ZrMoO2 (space group P-6, no. 174)
functional: GGA-PBE
density of electronic states g(E) within roughly 0.4 eV on either side of the Fermi level: 0.656 states/eV per atom

Nb2MoO6 (space group P4_2/mnm, no. 136), -0.75% axial strain in the [001] direction
functional: r²SCAN
density of electronic states g(E) within roughly 0.4 eV on either side of the Fermi level: 0.369 states/eV per atom
elastic strain energy: 0.614 meV/atom
uniaxial normal stress (compression negative): -2.252 GPa

ThCoZn4 (space group Cmcm, no. 63)
functional: GGA-PBEsol
density of electronic states g(E) within roughly 0.4 eV on either side of the Fermi level: 0.669 states/eV per atom

Mo3SnS8 (space group Imm2, no. 44)
functional: PBE+D3(BJ)
density of electronic states g(E) within roughly 0.4 eV on either side of the Fermi level: 0.220 states/eV per atom

MgCuO2 (space group Cm, no. 8)
functional: GGA-PBEsol
density of electronic states g(E) within roughly 0.4 eV on either side of the Fermi level: 0.754 states/eV per atom
near-E_F spin polarization: -6.08 %
largest atomic spin magnetic moment: 0.222 μ_B

WMo2N3 (space group C2/m), C2/m order with 50% unlike pairs
functional: LAK
density of electronic states g(E) within roughly 0.4 eV on either side of the Fermi level: 0.440 states/eV per atom

LaGa3 (space group Pm-3m, no. 221)
functional: r²SCAN
density of electronic states g(E) within roughly 0.4 eV on either side of the Fermi level: 0.460 states/eV per atom
G_H: 34.53 GPa
VRH Young's modulus: 87.73 GPa
elastic stiffness coefficient c11: 112.3 GPa
elastic stiffness coefficient c12: 39.44 GPa
elastic stiffness coefficient c44: 33.32 GPa

MoSTe (space group P3m1, no. 156), (0001) biaxial strain, ε = +1%
functional: LDA
density of electronic states g(E) within roughly 0.4 eV on either side of the Fermi level: 0.113 states/eV per atom

ThCoGa4 (space group Cmcm), -4.5% uniaxial strain along [001], other dimensions held
functional: r²SCAN
density of electronic states g(E) within roughly 0.4 eV on either side of the Fermi level: 0.375 states/eV per atom
elastic strain energy: 21.60 meV/atom
uniaxial normal stress (compression negative): -9.259 GPa

TaNbCo4 (space group P-3m1, no. 164)
functional: PW91
density of electronic states g(E) within roughly 0.4 eV on either side of the Fermi level: 1.480 states/eV per atom
near-E_F spin polarization: -7.68 %
largest atomic spin magnetic moment: 0.680 μ_B

Pb3ZrNb2O9 (space group P4/mmm, no. 123), (001) biaxial strain, ε = +2%
functional: LAK
density of electronic states g(E) within roughly 0.4 eV on either side of the Fermi level: 0.310 states/eV per atom

Ta8Nb2Si5 (space group C2/m)
functional: GGA-PBEsol
remark: doubtful: the cells may differ in a second way, such as a distortion that only some of them made, so their differences needn't come from the stated change
density of electronic states g(E) within roughly 0.4 eV on either side of the Fermi level: 0.469 states/eV per atom